Relaxed structures from a DFT study of interstitial H in amorphous Ga-Zn oxide (Ga:Zn = 1:1)

They can include metastable forms and reference structures, such as a clean host or a free molecule. Learned potentials proposed many of the starting structures, and made any amorphous part.

A periodic cell (Ga36HO90Zn36, charge +1), relaxed in r2SCAN:
163
Lattice="12.5286 0 0 0 12.5286 0 0 0 12.5286" pbc="T T T"
Zn 9.153 4.476 0.09
O 8.842 9.971 0.078
O 2.394 2.568 0.281
O 1.583 8.809 0.332
Ga 2.84 7.406 0.393
O 4.294 0.474 0.519
O 7.372 1.123 0.523
Ga 11.822 2.979 0.596
O 3.352 5.451 0.565
O 9.997 2.847 0.702
O 4.328 8.559 0.74
O 5.7 4.037 1.034
O 12.52 4.737 1.06
O 11.454 7.616 1.115
O 12.117 10.529 1.091
Ga 6.963 6.454 1.464
Ga 0.303 8.841 1.617
Ga 7.906 9.775 1.648
Zn 9.081 1.445 1.718
Zn 6.326 2.42 1.731
O 8.51 5.377 1.773
Zn 11.981 12.366 1.816
O 12.45 1.833 1.912
O 7.978 7.923 1.852
Zn 9.775 7.143 1.996
O 10.023 12.365 1.993
Ga 4.335 4.784 2.1
O 1.922 6.985 2.149
Ga 4.399 9.707 2.149
Zn 1.822 2.358 2.195
O 6.167 10.274 2.215
Ga 1.225 5.307 2.379
O 3.236 11.073 2.44
Zn 4.137 0.225 2.512
O 5.483 6.345 2.567
O 2.591 4.114 2.72
O 5.788 1.026 2.925
O 7.954 2.578 2.974
O 8.69 10.161 3.297
Ga 8.642 4.265 3.361
O 0.717 9.094 3.437
O 2.837 1.398 3.621
O 5.094 3.841 3.642
Zn 11.251 2.434 3.675
O 10.417 4.191 3.696
Zn 1.84 10.715 3.681
O 0.489 12.193 3.732
O 10.354 7.48 3.818
O 3.983 8.736 3.767
Ga 9.61 11.85 3.754
Ga 5.415 7.571 3.935
Zn 2.086 7.712 3.967
Zn 6.687 10.717 4.038
O 0.524 5.528 4.109
H 12.24 11.733 4.191
Ga 6.961 1.444 4.309
O 10.293 0.983 4.443
Zn 8.745 8.45 4.384
Ga 3.904 2.688 4.54
Zn 11.548 8.946 4.471
O 0.443 2.591 4.607
O 7.696 5.268 4.637
Zn 11.121 5.822 4.607
O 6.778 8.553 4.636
O 7.825 12.288 4.578
O 10.949 10.781 4.655
Ga 1.172 0.968 4.994
Ga 5.917 4.868 4.952
Ga 1.198 4.178 5.18
O 4.842 6.382 5.216
O 5.402 11.201 5.436
O 5.205 1.684 5.466
O 2.969 3.908 5.53
O 2.531 10.863 5.543
Zn 4.149 9.748 5.604
Zn 4.16 0.046 5.774
O 7.72 2.381 5.775
O 2.304 7.642 5.911
Zn 9.489 1.658 6.071
O 11.96 7.974 6.152
O 2.532 1.054 6.29
O 8.954 7.872 6.348
Zn 8.577 5.827 6.414
Zn 10.789 11.399 6.446
O 0.093 12.513 6.437
O 10.504 5.515 6.468
Zn 7.355 11.832 6.493
O 5.644 4.108 6.566
Zn 6.894 8.219 6.586
Ga 3.858 6.986 6.688
Ga 6.275 2.379 6.985
O 0.821 4.424 6.971
O 4.761 8.563 7.046
Ga 1.461 11.333 6.957
O 10.827 2.58 7.14
Ga 0.982 8.176 7.13
O 9.309 12.431 7.113
Ga 11.524 4.254 7.338
Ga 10.526 7.958 7.315
O 6.931 6.409 7.437
O 7.179 10.02 7.421
Zn 2.858 4.163 7.465
O 6.514 0.647 7.672
O 0.613 9.933 7.716
Zn 11.924 1.217 7.84
O 10.341 9.875 7.845
O 3.882 5.737 8.027
Ga 2.425 1.404 8.178
Ga 5.718 5.098 8.173
O 3.791 2.606 8.287
O 2.27 12.093 8.438
Ga 8.63 9.947 8.548
Zn 5.493 9.474 8.589
O 1.366 7.517 8.746
O 6.333 3.269 8.788
O 0.854 2.019 8.941
Zn 9.497 0.357 8.996
O 10.966 7.364 9.009
O 5.039 11.284 9.036
O 8.908 5.314 9.05
Zn 11.807 10.547 9.08
O 11.692 4.501 9.194
Zn 7.731 6.86 9.271
Ga 6.545 12.321 9.285
O 11.447 12.461 9.328
Zn 8.224 3.587 9.457
O 8.15 11.431 9.657
Ga 4.888 2.34 9.818
Ga 10.502 5.777 9.816
O 8.348 8.594 9.754
Ga 3.443 11.711 9.791
O 9.059 1.929 9.888
O 6.059 5.792 9.905
Zn 2.15 6.285 9.935
Ga 0.469 3.523 10.017
Zn 0.011 8.077 10.087
O 3.437 1.007 10.336
O 2.046 4.367 10.364
O 5.699 8.773 10.384
O 6.13 1.056 10.595
Zn 12.516 0.736 10.707
Ga 5.226 7.107 10.927
O 12.018 9.813 10.862
O 2.975 10.551 11.046
O 4.636 3.644 11.094
O 3.429 7.14 11.114
Zn 7.555 9.805 11.121
O 0.562 6.625 11.238
O 12.263 2.568 11.397
Zn 8.146 1.831 11.486
O 7.737 3.814 11.472
O 10.386 5.664 11.672
Zn 4.577 9.79 11.726
Ga 6.109 4.559 11.768
Ga 3.008 4.064 11.921
Zn 1.194 10.486 11.906
O 6.155 10.938 11.912
O 1.168 12.5 12.01
Ga 2.764 0.904 12.095
Ga 5.955 0.142 12.327
O 6.314 6.371 12.293
Zn 10.71 10.006 12.368
Ga 11.944 6.207 12.524

A periodic cell (Ga36HO90Zn36, charge +1), relaxed in HSE06:
163
Lattice="12.5286 0 0 0 12.5286 0 0 0 12.5286" pbc="T T T"
Ga 11.938 6.204 0.004
Zn 9.151 4.471 0.088
O 8.845 9.987 0.085
O 2.402 2.56 0.276
O 1.581 8.796 0.339
Ga 2.852 7.408 0.414
O 4.292 0.467 0.512
O 7.357 1.113 0.515
Ga 11.823 2.984 0.599
O 3.35 5.445 0.569
O 10.004 2.851 0.708
O 4.324 8.569 0.749
O 5.678 4.013 1.032
O 12.527 4.741 1.062
O 11.461 7.609 1.126
O 12.118 10.531 1.091
Ga 6.964 6.46 1.454
Ga 0.298 8.848 1.612
Zn 9.071 1.442 1.696
Zn 6.328 2.407 1.737
Ga 7.915 9.774 1.651
O 8.497 5.375 1.77
O 7.984 7.924 1.821
Zn 11.97 12.366 1.832
O 12.452 1.836 1.907
Zn 9.775 7.147 2.003
O 10.019 12.369 2.004
Ga 4.335 4.782 2.098
Zn 1.823 2.359 2.192
O 1.945 6.974 2.161
Ga 4.41 9.708 2.156
O 6.175 10.27 2.208
Ga 1.233 5.306 2.382
Zn 4.132 0.231 2.503
O 3.252 11.068 2.456
O 5.492 6.344 2.561
O 2.594 4.112 2.712
O 5.782 1.027 2.942
O 7.953 2.573 2.973
O 8.688 10.162 3.298
Ga 8.634 4.262 3.352
O 0.723 9.094 3.426
O 2.84 1.399 3.62
O 5.09 3.849 3.644
Zn 11.252 2.437 3.684
O 10.405 4.188 3.684
Zn 1.845 10.719 3.688
O 0.488 12.189 3.747
O 10.356 7.483 3.822
O 4.001 8.731 3.767
Ga 9.61 11.853 3.76
Ga 5.425 7.562 3.932
Zn 2.102 7.726 3.966
Zn 6.691 10.723 4.029
O 0.521 5.505 4.104
H 12.244 11.735 4.202
Ga 6.967 1.44 4.309
O 10.29 0.984 4.446
Zn 8.754 8.46 4.394
Ga 3.908 2.688 4.528
Zn 11.562 8.944 4.474
O 0.446 2.581 4.611
O 7.694 5.254 4.634
Zn 11.118 5.81 4.598
O 6.785 8.54 4.629
O 7.829 12.288 4.577
O 10.942 10.779 4.657
Ga 1.173 0.966 5.002
Ga 5.917 4.865 4.952
Ga 1.196 4.166 5.179
O 4.85 6.382 5.212
O 5.407 11.205 5.428
O 5.199 1.693 5.469
O 2.964 3.895 5.519
Zn 4.16 9.753 5.6
O 2.534 10.86 5.55
Zn 4.171 0.054 5.778
O 7.714 2.366 5.777
O 2.308 7.648 5.917
Zn 9.491 1.654 6.077
O 11.965 7.994 6.169
O 2.524 1.037 6.299
Zn 8.585 5.834 6.403
O 8.965 7.877 6.354
Zn 10.787 11.401 6.445
O 0.095 12.51 6.444
O 10.509 5.501 6.459
Zn 7.357 11.84 6.497
O 5.656 4.11 6.565
Zn 6.897 8.22 6.58
Ga 3.866 6.993 6.679
Ga 6.273 2.38 6.981
O 0.819 4.406 6.965
O 4.767 8.564 7.041
Ga 1.47 11.342 6.959
O 10.83 2.582 7.146
Ga 0.991 8.187 7.136
O 9.308 12.43 7.116
Ga 11.526 4.253 7.338
Ga 10.53 7.975 7.321
Zn 2.873 4.167 7.449
O 6.941 6.41 7.437
O 7.182 10.018 7.42
O 6.497 0.648 7.672
O 0.626 9.943 7.72
Zn 11.933 1.224 7.841
O 10.339 9.882 7.856
O 3.897 5.739 8.002
Ga 2.423 1.403 8.184
Ga 5.724 5.106 8.166
O 3.777 2.606 8.294
O 2.276 12.096 8.44
Ga 8.625 9.95 8.547
Zn 5.494 9.474 8.59
O 1.358 7.52 8.747
O 6.323 3.27 8.781
Zn 9.497 0.354 9.004
O 0.859 2.023 8.95
O 10.95 7.362 9.008
O 5.037 11.282 9.039
O 8.914 5.314 9.071
Zn 11.815 10.565 9.078
O 11.698 4.505 9.191
Zn 7.735 6.856 9.276
Ga 6.536 12.322 9.281
O 11.445 12.473 9.33
Zn 8.213 3.592 9.46
O 8.139 11.434 9.648
O 8.337 8.602 9.75
Ga 4.885 2.347 9.812
Ga 10.509 5.774 9.821
Ga 3.444 11.711 9.79
O 9.033 1.926 9.88
O 6.056 5.793 9.898
Ga 0.469 3.53 10.02
Zn 2.124 6.306 9.97
Zn 12.518 8.077 10.078
O 3.444 1.003 10.333
O 2.034 4.378 10.384
O 5.689 8.755 10.379
O 6.121 1.055 10.59
Zn 12.521 0.753 10.706
Ga 5.219 7.094 10.92
O 12.02 9.82 10.855
O 2.981 10.551 11.04
O 4.63 3.646 11.088
O 3.429 7.136 11.135
Zn 7.565 9.818 11.123
O 0.524 6.626 11.228
O 12.263 2.581 11.401
Zn 8.103 1.834 11.467
O 7.723 3.813 11.479
O 10.387 5.66 11.677
Zn 4.578 9.776 11.715
Ga 6.096 4.548 11.782
Ga 3.007 4.061 11.925
Zn 1.203 10.476 11.898
O 6.148 10.939 11.897
O 1.18 12.497 11.988
Ga 2.767 0.903 12.085
Ga 5.945 0.135 12.318
O 6.297 6.356 12.294
Zn 10.715 10.022 12.361
